Computed values

| formula | space group | method | result |
|---|---|---|---|
| Ga18InLa5Ca6O6S36 | P1 | DFT-HSE06 | calculated band gap including spin-orbit coupling 2.70 eV; mass density 3.73 g/cm^3; energy relative to the most stable decomposition products 18 meV/atom |
| PbCa17O18 | P4/mmm | DFT-HSE06 | calculated band gap including spin-orbit coupling 2.76 eV; mass density 3.86 g/cm^3; energy relative to the most stable decomposition products 24 meV/atom |
| Mg2Ba8Li6NF23 | Immm | DFT-HSE06 | calculated band gap including spin-orbit coupling 3.84 eV |
| ReMo4TaS12 | P-6 | DFT-HSE06 | calculated band gap including spin-orbit coupling 1.07 eV |
| Zn15OsC16O48 | R-3 | DFT-HSE06 | calculated band gap including spin-orbit coupling 2.33 eV |
| WNb7IrTi7La8O48 | P1 | r2SCANh | calculated band gap including spin-orbit coupling 1.58 eV; energy relative to the most stable decomposition products 13 meV/atom |
| ReMo5CuCa17O36 | P1 | DFT-HSE06 | calculated band gap including spin-orbit coupling 1.99 eV |
| SnCd15Ge16N32 | P1 | r2SCANh | calculated band gap including spin-orbit coupling 0.93 eV; mass density 6.76 g/cm^3; energy relative to the most stable decomposition products 30 meV/atom |
| Ag31Te8IS8O32 | P1 | r2SCANh | calculated band gap including spin-orbit coupling 1.77 eV; mass density 6.40 g/cm^3; energy relative to the most stable decomposition products 18 meV/atom |
| Ga17La6Ca6TlO6S36 | P1 | DFT-HSE06 | calculated band gap including spin-orbit coupling 3.45 eV; mass density 3.85 g/cm^3; energy relative to the most stable decomposition products 13 meV/atom |
| Li4BiTa2SbO12 | Pc | DFT-HSE06 | calculated band gap including spin-orbit coupling 2.71 eV |
| In7AgY8O24 | P-1 | r2SCANh | calculated band gap including spin-orbit coupling 1.52 eV; mass density 6.46 g/cm^3; energy relative to the most stable decomposition products 66 meV/atom |
| Hf7AsO16 | P1 | DFT-HSE06 | calculated band gap including spin-orbit coupling 3.84 eV |
| Al13Ga2La15Pb2O48 | R3 | r2SCANh | calculated band gap including spin-orbit coupling 4.57 eV; mass density 6.96 g/cm^3; energy relative to the most stable decomposition products 37 meV/atom |
| Al10GaZn8KS24 | P1 | DFT-HSE06 | calculated band gap including spin-orbit coupling 4.02 eV; mass density 2.89 g/cm^3; energy relative to the most stable decomposition products 29 meV/atom |
| AuAg7P8N16 | P-4 | r2SCANh | calculated band gap including spin-orbit coupling 2.50 eV; mass density 6.73 g/cm^3; energy relative to the most stable decomposition products 153 meV/atom |
| Sc16PoTe8S15 | Cmm2 | DFT-HSE06 | calculated band gap including spin-orbit coupling 1.36 eV; mass density 3.97 g/cm^3; energy relative to the most stable decomposition products 42 meV/atom |
| Ba9V4Sb2O24 | P-3m1 | DFT-HSE06 | calculated band gap including spin-orbit coupling 5.05 eV |
| Sn7Cs8PoI8O48 | C2 | r2SCANh | calculated band gap including spin-orbit coupling 2.02 eV; mass density 4.82 g/cm^3; energy relative to the most stable decomposition products 85 meV/atom |
| Tl4WTeO12 | P321 | DFT-HSE06 | calculated band gap including spin-orbit coupling 1.71 eV |
| Ac6RbP5Te2 | R-3m | DFT-HSE06 | calculated band gap including spin-orbit coupling 0.60 eV; energy relative to the most stable decomposition products 27 meV/atom |
| Ag4Zn7Al4GeTe16 | P-4 | DFT-HSE06 | calculated band gap including spin-orbit coupling 0.96 eV; mass density 5.30 g/cm^3; energy relative to the most stable decomposition products 32 meV/atom |
| ordered Ba0.25Sr0.75B2S4 | P222 | DFT-HSE06 | calculated band gap including spin-orbit coupling 3.40 eV |
| LiCd2Al5Te10 | I-4 | DFT-HSE06 | calculated band gap including spin-orbit coupling 2.39 eV |